Simulation summary

compound; space group; method; remark; alloy formation enthalpy from the C2 parent compounds Sn4SSe7 and Si4SSe7 [meV per atom]
triclinic ordered Sn0.75Si0.25S0.25Se1.75; P1; DFT (PBEsol); doubtful: it includes the strain energy of another functional's geometry; -0.044